First-principles data

When AgCr2BiBr8 in I422 is calculated with r2SCAN+rVV10 (remark: not the ground state), the volume per atom is 27 Å^3/atom. When wurtzite-stannite Cu2CdSiSe4 is calculated with TASK, the computed smallest direct gap is 1.407 eV.